Simulation summary

Formula; Symmetry; Method; Cell volume per atom [Å³/atom]
TlIBr2; R-3m; r2SCAN+rVV10; 44
Dy3Co2Ge4; C2/m; DFT (r2SCAN); 19
La2SbO; P4/nmm; r2SCAN+rVV10; 26
Mg2ZnSe2S; Cmc21; DFT (r2SCAN); 24